Calculated properties

According to BEEF-vdW on rev-vdW-DF2 geometries, an ordered monolayer of the phosphonic acid C11H25O4P (R-PO(OH)2 → RPO3H* + ½ H2, R = 11-hydroxyundecyl) on clean Ni(111) (remark: not checked against measurements; a small difference, which magnifies errors) has a reaction energy per added molecule (on going from 3.21 to 3.85 per nm², negative if favourable) of 0.5 eV and a reaction energy per added molecule (on going from 3.85 to 4.81 per nm², negative if favourable) of -3.7 eV.
According to DFT-r2SCAN, a free-standing 1.17 nm thick (101) film of Ta2Si (space group I4/mcm) (18 atomic layers, both faces Ta-terminated and cut 0.34 Å above the next Si layer, 300 K, current along [1-1-1]) (remark: not checked against measurements) has a ballistic conductance per width (Fermi level shifted by -0.2 eV) of 4.52 G₀/nm, a ballistic conductance per width (Fermi level shifted by -0.1 eV) of 4.30 G₀/nm, a ballistic conductance per width (Fermi level shifted by +0.1 eV) of 4.12 G₀/nm and a ballistic conductance per width (Fermi level shifted by +0.2 eV) of 4.38 G₀/nm.
At the RPBE//r²SCAN+rVV10 level, the etch step *SbH2 + *SbH → *Sb + SbH3(g) (SbH3 forming from SbH2 and a neighbouring SbH; once the site has reacted with 3 HCl) on bare (110) surface of GaSb (in-plane cell area of 1.58 nm²) (remark: not checked against measurements; the initial surface may have a lower form; the path doesn't form the gaseous product) shows an activation barrier of 1.29 eV.
At the r²SCAN with semicore states level, an O atom (bonded to 1 Ga and 2 Zn at 1.82 to 1.97 Å) in amorphous In-Ga-Zn oxide (In:Ga:Zn = 1:1:2) (defect-free, quenched sample 8) (remark: such values missed their lab check; a learned potential made the glass; the sign means little, as η is near 1) shows a quadrupole coupling C_Q of ¹⁷O of 4.42 MHz.
According to r²SCAN+rVV10, a gain peak (mostly the antisymmetric C-H stretch of CH3 bonded to N; the higher in wavenumber of 2 such) in the infrared difference spectrum (after less before, reacting groups only, field normal to the surface, 20 cm-1 line width) of the step Hf(NMe2)4 → Hf(NMe2)3* + NMe2* on clean Ru(0001) (simulation cell of 1.0 nm²) (remark: not checked against measurements; the product may have lower forms) has an infrared intensity gained (per cell, as that of one line of the same height) of 7.8 km/mol.
According to optB86b-vdW on r²SCAN geometries, bismuth diffusion via vacancies in NiSi2 (nickel disilicide) (space group Fm-3m) (Si-site substitutional–vacancy pair, vacancy also on the Si site) (remark: not checked against measurements; an upper bound; activation energies built on it missed their lab check) has a migration barrier (in all three dimensions) of 1.43 eV and a top of the highest hop in which the guest moves (above the lowest guest-vacancy pair) of 0.47 eV.
At the DD-r²SCAN level, the Nb_Zr-Cl_O complex in monoclinic zirconium oxide (space group P2_1/c) (ground-state configuration in each charge state) (remark: not checked against measurements) shows a relaxation volume (charge +1, Fermi level at the valence band top) of -1.3 Å³ and a relaxation volume (charge +1, Fermi level at the conduction band bottom) of -1.0 Å³.
According to PBEsol on HSE06 geometries, the C_N-C_B complex in BN (boron nitride) (space group F-43m) (charge +1, spin 1/2, about Cs symmetry, nucleus: N with 1 C at 1.52 Å and 3 B at 1.58 to 1.60 Å, 2.43 Å from the atom with the most spin) has an isotropic ¹⁴N hyperfine coupling a of 1.52 MHz, an axial ¹⁴N hyperfine coupling b (A∥ = a + 2b) of 1.45 MHz, a quadrupole coupling eQVzz/h of ¹⁴N of 2.57 MHz and a net spin on the atom (in its Voronoi cell) of 0.022 electrons.
At the LAK on r²SCAN geometries level, an O atom (bonded to 1 Ga and 2 Zn; 3.28 Å from the defect) at an O vacancy (charge 0; the missing O was bonded to 1 In and 3 Zn; nearest metals In at 1.8 Å, Zn at 1.9 Å, Zn at 2.1 Å, Zn at 2.7 Å and Zn at 3.7 Å) in amorphous In-Ga-Zn-O (In:Ga:Zn = 5:1:6) (remark: such values missed their lab check; a learned potential made the glass) shows a quadrupole coupling C_Q of ¹⁷O of 4.65 MHz.
At the DFT-HSE06 level, the V_O-N_O complex in α-aluminium oxide (space group R-3c) (M_tot = 1 μ_B at q = +2, M_tot = 0 μ_B at q = +1, metastable state at q = +1) (remark: such values missed their lab check) shows a relaxation energy (charge +2, from the geometry of charge +1) of 1.51 eV, a Huang Rhys factor (charge +2, from the geometry of charge +1) of 23, an effective phonon energy (charge +2, along the +2/+1 configuration coordinate) of 58 meV, a relaxation energy (charge +1, from the geometry of charge +2) of 1.58 eV, a Huang Rhys factor (charge +1, from the geometry of charge +2) of 22 and an effective phonon energy (charge +1, along the +2/+1 configuration coordinate) of 64 meV.
At the RPBE//rev-vdW-DF2 level, the reaction Ru(dmbd)(CO)3* → Ru(CO)3* + dmbd* on Al-terminated RuAl(100) precovered with 1.9 CH3CH(CH2)CH3 per nm² (1.61 nm² cell, dmbd: 2,3-dimethylbutadiene) (remark: DFT didn't follow the whole path; the reactant is unbound in this method, so this means little) shows an activation barrier from the adsorbed reactant of 0.27 eV.
According to PBEsol on HSE06 geometries, Y on La's site next to interstitial O in hexagonal La2O3 (space group P-3m1) (charge -1, spin 1/2, about Cs symmetry, nucleus: Y with 7 O at 2.17 to 3.03 Å, part of the defect, 2.17 Å from the atom with the most spin) (remark: this charge is never the stable one) has a net spin on the atom (in its Voronoi cell) of 0.002 electrons.
At the r²SCAN+rVV10//rev-vdW-DF2 level, Er(iPr-guan)3 (solid) (P-1 molecular crystal with 2 formula units in the primitive unit cell) (remark: the same calculation in rev-vdW-DF2 missed its lab check on differences between like compounds) shows a sublimation enthalpy at 298 K of 155.9 kJ/mol.
At the DFT-PBEsol level, a (001) SrTiO3/CaTiO3 perovskite SL (alternating 3 and 1 cation planes, zero stress) (remark: not checked against measurements) shows an energy relative to 0.75 perovskite SrTiO3 + 0.25 perovskite CaTiO3 of 31.1 meV per formula unit.
According to CCSD(T)//ωB97X-D3(BJ), the gas-phase DI process e⁻ + TiCl3(NSi2H6) → 2e⁻ + TiCl3⁺ + NSi2H6 (remark: not checked against measurements; some of this molecule's thresholds have a large triples correction) has a thermochemical threshold energy at 0 K of 12.92 eV.
At the HISS level, an O vacancy near the interface of an amorphous Al2O3 layer on a WSe2 monolayer (2.5 Å deep in the a-Al2O3 layer measured from interface 2, bonded to 3 Al) (remark: one site in one model; not converged with the cell's size; a lower structure may be missing; the same calculation in HSE06 missed its lab check) shows an effective correlation energy U (charge +1) of -1.01 eV.
According to r²SCAN ΔSCF on r²SCAN+rVV10 geometries, an O atom (in HO4Ru; bonded to H and Ru; accepting an H bond from O) of reacted RuO4 (turned into HO4Ru (with H from the slab, on Ge)) on Ge(100)-(2×1), with one OH and one H on each dimer, and every OH on the same side of the row (coverage 0.78 per nm²) (remark: its lab check passed, but had no case like this; other products may be lower) has a core-level O 1s binding energy (from the vacuum level of the adsorbate-free surface, calibrated to one measured line) of 535.88 eV.
At the r²SCAN+rVV10 level, an O atom (bonded to H and C, and to Ti of the surface; donating an H bond to Cl) of intact adsorbed MeOH on chlorinated rutile TiO2(110), with 2.6 terminal Cl and 2.6 bridging Cl per nm² (surface concentration Γ = 0.87 nm⁻²) shows a bond length O-H of 0.98 Å, a bond length O-C of 1.44 Å, a bond length O-Ti (to the surface) of 2.07 Å, a hydrogen-bond length from H to its acceptor (donated to Cl) of 2.07 Å and a height above the adsorbate-free surface's top heavy atom of -0.5 Å.
According to harmonic transition-state theory on RPBE//rev-vdW-DF2, dissociation of adsorbed COOH into adsorbed CO and OH on Si/Ti-terminated C54-TiSi2(131) (axis setting a < b < c) has a log10 of the forward rate constant in s⁻¹ (200 °C) of 9.3, a log10 of the forward rate constant in s⁻¹ (300 °C) of 10.1, a log10 of the forward rate constant in s⁻¹ (400 °C) of 10.7 and a log10 of the backward rate constant in s⁻¹ (300 °C, per site at unit coverages) of -3.8.
At the DFT-r2SCAN level, antimony interstitial in amorphous MoN (relaxation started from the biggest holes in the network, averaged over sites) (remark: this method missed its lab check; a learned potential made the glass; some hops end in hardly any well; single hops understate the barrier to diffusion) shows a barrier of the easiest single hop of 2.24 eV.
According to DD-r²SCAN, the H_i-S_O complex in monoclinic hafnium dioxide (3-fold Hf-coordinated O site, mean distance 2.08 Å, total magnetic moment 1 μB for q = +2 and 0 μB for q = +1) (remark: it has rearranged away from the named sites; one charge is never the lowest (negative U); the host also self-traps holes; such values missed their lab check) has an emission width at 0 K (hole capture at charge +1) of 0.48 eV.
At the RPBE//r²SCAN+rVV10 level, the reaction O-H* + SiMe3(NMe2) + H2O → O-SiMe3* + HNMe2 + H2O (first ligand exchange) on silanol-terminated SiO2(101) in the α-cristobalite structure, αOH = 4.9 OH/nm² (single silanols only) (surface supercell of 1.63 nm²) (remark: r2SCAN+rVV10 missed its lab check on barriers; a lower path may exist) shows an activation barrier (largest rise from a minimum to a saddle) of 1.00 eV.
According to optB88-vdW//rev-vdW-DF2, the reaction RhCp(CO)2* + O* → Rh(cyclo[CCHCHCHCH])(CO)2* + OH* on Rh(211) precovered with 7.9 O per nm² (A = 1.78 nm²) (remark: the same calculation in rev-vdW-DF2 missed its lab check on clean surfaces' barriers; the layer rearranges into a higher form than its reference, and a lower one may exist; an adsorbate's ring lies on the surface, and has nearly left its metal; the barrier may be too high, as the path starts above the reactants' lowest state) has an activation barrier from the separately adsorbed reactants of 1.69 eV.
At the rev-vdW-DF2 level, SiH3SiHSiH3* → SiH3SiH* + SiH3* on TiSi(210) (Si-term., b < c < a) (remark: not checked against measurements; an adsorbate has partly split) shows a reaction energy (each species adsorbed separately) of 0.22 eV.